{"formula": "rhombohedral SnGe7", "sg": "#160", "case": "+1.5% biaxial strain parallel to (0001)", "xc": "PBE", "volume [Å³ per atom]": 26.8}
{"formula": "rhombohedral HfZr2WF12", "sg": "#166", "case": "uniaxial strain ∥ [1-100]: +0.75%", "xc": "PET-OMat-S (machine-learned potential)", "energy relative to the unstrained cell [meV/atom]": 0.025, "uniaxial stress, positive in tension [GPa]": 0.310}
{"formula": "vacancy-ordered double perovskite Cs2TiCl6", "case": "under an applied pressure of 4.5 GPa", "xc": "TASK", "remark": "doubtful", "hole mass (harmonic mean over directions) [m_e]": 1.577}
{"formula": "orthorhombic InAl2N3", "sg": "#36", "case": "+1.5% strain along [001], no Poisson relaxation", "xc": "r²SCAN", "mean distance to the nearest neighbour [Å]": 1.934, "shortest distance from In to its first shell of neighbours [Å]": 2.122, "longest distance from In to its first shell of neighbours [Å]": 2.166}
{"formula": "rock-salt SnSe", "sg": "Fm-3m", "case": "+0.75% biaxial strain in the (001) plane", "xc": "rev-vdW-DF2", "energy relative to the unstrained cell [meV/atom]": 1.272, "mean in-plane stress, positive in tension [GPa]": 1.014}
{"formula": "hexagonal Eu3Pd13B2", "sg": "#191", "xc": "PBE+U", "lattice constant a [Å]": 5.522, "lattice constant c [Å]": 12.03}
{"formula": "monoclinic W4SSe7", "sg": "#6", "case": "strained +1.2% in shear between [010] and [001]", "xc": "mBJ", "calculated smallest direct gap [eV]": 1.238}
{"formula": "cubic Pt2BeSi", "sg": "#225", "xc": "SevenNet-0 (machine-learned potential)", "lowest optical phonon at the zone centre (negative if imaginary) [cm⁻¹]": 72.29}